We ran r2SCAN + transition-state theory on interstitial H in amorphous In-Si-O with an In/Si atomic ratio of 14/1 (152-atom cell, configuration 3) (remark: a learned potential made the glass; the activation energy is too high, to judge by measurements on In-Ga-Zn oxides) and found that its log10 of the defect's diffusivity in cm²/s (charge +1, at 100 °C) is -18.8, its log10 of the defect's diffusivity in cm²/s (charge +1, at 200 °C) is -15.0, its log10 of the defect's diffusivity in cm²/s (charge +1, at 300 °C) is -12.6 and its log10 of the defect's diffusivity in cm²/s (charge +1, at 400 °C) is -10.9.
We ran PBEsol ΔSCF on r2SCAN geometries on gallium replacing aluminum next to zirconium replacing aluminum (Ga_Al–Zr_Al) in wurtzite aluminum nitride (charge +1, atom: N with 2 Al at 1.90 Å, 1 Ga at 1.97 Å and 1 Zr at 2.06 Å, 2.0 Å from the defect) (remark: such values missed their lab check) and found that its core-level N 1s binding-energy shift (relative to the perfect crystal) is 0.69 eV.
When gold replacing tantalum (Au_Ta) in tantalum diboride (P6/mmm) is calculated with optB86b-vdW on r2SCAN geometries (remark: not checked against measurements), the solution energy (against bulk Au and bulk Ta) is 5.01 eV.
When a surface Ti atom (bonded to 4 O, and to O of the adsorbate; 1.5 Å below the adsorbate-free surface's top heavy atom) beside the adsorbed product of the step OH* + MeOH → OMe* + H2O on TiO2(001) (anatase, hydroxylated, terminal OH at 4.7 nm⁻²) (areal coverage of 0.78 per square nanometer) is calculated with PBEsol ΔSCF on r2SCAN+rVV10 geometries (remark: the real surface's full reconstruction is left out; its calibration, in a metal, may not carry over; the product may have lower forms; less sure for a transition metal in a compound), the core-level Ti 2p3/2 binding energy (from the vacuum level of the adsorbate-free surface, calibrated to one measured line) is 462.77 eV.
When the reaction MoHCp(CO)3* → MoH(cyclo[CCHCHCHCH])(CO)3* + H* on Mo(110) precovered with 11.4 O per nm² (cell cross-section 1.75 nm^2) is calculated with harmonic transition-state theory on rev-vdW-DF2 (remark: this method missed its lab check on clean surfaces' barriers; the layer has a lower arrangement that the search missed; the barrier may be far too high, as the path may not begin at the reactant's lowest pose; may be too fast, as any rise to the separated fragments isn't counted), the log10 of the reaction probability per collision from the gas (300 °C, if the layer doesn't block it) is -1.4.
We ran RPBE//rev-vdW-DF2 on Al(CH3)2Cl on the Al-terminated RuAl(100) surface bearing 2.5 acetylacetonate ligands per nm² (1.61 nm² cell, acac: acetylacetonate) (remark: the same calculation in rev-vdW-DF2 missed its lab check on clean surfaces) and found that its adsorption energy (negative if bound) is -0.14 eV.
When the reaction N(surface) + 3 HCl(g) → 3 Cl(surface) + NH3(g) on β-Si3N4(10-10) after exchange of 2.3 N/nm² for Cl at a Cl:N ratio of 3:1, starting from the bare surface (1.32 nm^2 surface supercell) is calculated with r2SCAN+rVV10 (remark: not checked against measurements; a rebuilt layer, which a real surface needn't reach), the mean reaction energy (from 1.5 per nm² up to this coverage) is -4.22 eV.
We ran HSE06-D3(BJ) on r2SCAN+rVV10 geometries on a bilayer of PtSSe (S-Pt-Se from the bottom) on SnS2 sliding from AbC AbC to AbC BcA stacking (sites lettered from the bottom, anions in capitals, strained to a common lattice) (remark: not checked against measurements) and found that its change in the electrostatic potential step (vacuum above minus below) is 92.9 mV and its switchable 2D polarization (half the magnitude of the change in the vertical dipole per area) is 0.411 pC/m.
When an ordered monolayer of the phosphonic acid C18H39O3P (R-PO(OH)2 → RPO3H* + ½ H2, R = octadecyl) on clean Pd(111) (grafting density 5.09 molecules/nm², 1 per simulation cell) is calculated with optB88-vdW on rev-vdW-DF2 geometries (remark: not checked against measurements; r2SCAN+rVV10's magnetism here may be an artefact; noisy by about 0.05 eV), the work function of the uncoated surface is 5.60 eV.
When an O vacancy with added H near the interface of amorphous La2O3 on amorphous SiO2 (0.5 Å into the amorphous La2O3 from interface 1) is calculated with HSE06 hybrid DFT (remark: one site in one model; a metastable level; the passivant doesn't stay bonded at the defect; includes a wider rearrangement of the stack; an unsure charge correction; this method missed its lab check), the transition level above valence band of amorphous La2O3 (+2/+1) is 1.66 eV.
We ran HSE06-D3(BJ)//r2SCAN+rVV10 on the reaction AsH2C(CH3)3(g) + CH3* → AsHC(CH3)3* + CH4(g) (exchange with a surface group; the molecule's H atom bonds to the surface group's C atom, and the rest of the molecule stays on the surface) at a surface Ga atom on otherwise clean GaP(110) (a neighbouring P bears H, 1.25 nm² cell) (remark: not checked against measurements) and found that its activation barrier (from the adsorbed state) is 1.75 eV, its transition-state energy (relative to the separated reactants) is 0.48 eV and its reverse barrier (from the adsorbed products) is 1.55 eV.
When the reaction O-La(iPrCp)2* + O3 → O-La(iPrCp)(iPrCpO3)* (oxidant's insertion; following O-H* + La(iPrCp)3 → O-La(iPrCp)2* + iPrCpH; the grafted La is bonded to two O and two OH of the surface) on α-cristobalite SiO2(101) with 4.9 single silanols per nm² (1.63 nm² cell) is calculated with r2SCAN+rVV10 (remark: not checked against measurements; other bonds change too; the reference surface relaxed to a lower form), the reaction energy (from the separated reactants to the product) is -2.54 eV.